First-principles data

* low-density a-InGaZnO4 (ρ = 4.75 g/cm³), Ga atom (bonded to 4 O; 3.05 Å from the defect) at an O vacancy holding one H (charge +1; as H on metal; the missing O was bonded to 2 Ga and 1 Zn; nearest metals Zn at 2.0 Å, Ga at 2.5 Å, Ga at 3.3 Å, In at 3.6 Å and In at 3.7 Å): r²SCAN (remark: not checked against measurements; a learned potential made the glass; includes a lasting rearrangement of the glass; without the cell's charged background, about 0.2 eV higher per unit of positive charge; with the core hole its sign may differ) Ga 1s binding energy shift in the initial-state approximation, relative to the Ga mean in the pristine film 0.03 eV, ΔEB(Ga 1s, initial state) with respect to the same site in the defect-free cell -0.35 eV